Simulation summary

## Ge3C in P3m1, neutral Ge vacancy (site 4 of 6), 32-atom cell
GFN1-xTB (tight binding) results
density of states within about 0.4 eV of the Fermi energy: 0.203 states/eV per atom

## Eu4Se3S in #221
DFT-PBE results
remark: doubtful
density of states within about 0.4 eV of the Fermi energy: 0.229 states/eV per atom
spin polarization near the Fermi level: 82.16 %

## α-TiCl3 in R-3, Sn substituting for Ti, 25% Sn
r2SCAN+D3(BJ) results
density of states within about 0.4 eV of the Fermi energy: 0.276 states/eV per atom
spin polarization near the Fermi level: 66.05 %
total magnetic moment per cell: 2 μ_B
maximum local spin moment: 0.900 μ_B

## CSi3 in #115, neutral V(C) defect, 32 atoms/cell
DFT-PBEsol results
density of states within about 0.4 eV of the Fermi energy: 0.256 states/eV per atom